| crystal | space group | system | method | remark | work function [eV] |
|---|---|---|---|---|---|
| Sc4FeTe(001) | C2/c | 5.1 Å thick | hybrid DFT (HSE06) | - | 3.13 |
| YNbSi(100) | P4/nmm | 13.9 Å thick | DFT (PBEsol) | - | 3.67 |
| La2Ru2Ga2C | - | (100)-cut slab, thickness t ≈ 13 Å (ordered-cell indices), Si substitution at the outermost Ga sites | DFT (r2SCAN) | - | 3.70 |
| Cu3Sn(100) | I4/mmm | 5.7 Å thick | DFT (r2SCAN) | - | 4.52 |
| WCoPt2(100) | I4/mmm | 5.7 Å thick | r²SCAN+rVV10 | - | 5.27 |
| Ti2NbPt3(001) | Imma | 17.7 Å thick | GAM | - | 4.11 |
| SrIrZn2(10-10) | P63/mmc | 11.2 Å thick | DFT (PBEsol) | - | 3.32 |
| TiRuRhZn | - | (110)-cut slab, ~9 Å thick, outermost Rh replaced by Ir | optPBE-vdW | - | 4.88 |
| Ti2Co2Cu(101) | P4/mbm | 10.5 Å thick | HISS | - | 3.67 |
| V2Mo5(001) | C2/m | 13.6 Å thick | hybrid DFT (HSE06) | - | 3.70 |
| Sc3Pt2Ag3(10-10) | P-62m | 6.3 Å thick | HSEsol | - | 3.68 |
| Ti3TaIn2C2(11-20) | P3m1 | 4.7 Å thick | vdW-DF3-opt1 | - | 4.04 |
| CaPtGa2 | - | (010)-cut slab, ~10 Å thick, outermost Ca replaced by Sr | HISS | - | 2.33 |
| Y2Al | Pnma | (010) surface, 7.6 Å film | DFT (PBEsol) | - | 3.60 |
| UCuBi2 | P4/nmm | (100) surface, 4.5 Å film | mTASK | not the ground state | 3.71 |
| HfCu2(10-11) | P6/mmm | 20.1 Å thick | hybrid DFT (HSE06) | - | 4.09 |